Calculated properties

Task: estimate the r2SCAN result for hexagonal Gd3Ni7B2 in P63/mmc.
Answer: ρ 9.44 g cm⁻³, energy relative to the most stable decomposition products -14 meV per atom, atomization energy per atom 5.19 eV per atom and total DOS at the Fermi energy 0.42 per eV per atom

Q: What does r2SCAN+rVV10 give for tetragonal YTi2Ga4 in I4/mmm?
A: The ρ is 6.28 g cm⁻³, the energy relative to the most stable decomposition products is 24 meV per atom, the atomization energy per atom is 4.38 eV per atom and the total DOS at the Fermi energy is 0.51 per eV per atom.